Computed values

According to HSE06 on r2SCAN geometries, an O atom (bonded to 1 In and 2 Ga at 1.88 to 2.08 Å) in amorphous InGaZnO4 (defect-free, quenched sample 3) (remark: such values missed their lab check; a learned potential made the glass) has a ¹⁷O quadrupolar coupling constant C_Q of 3.16 MHz.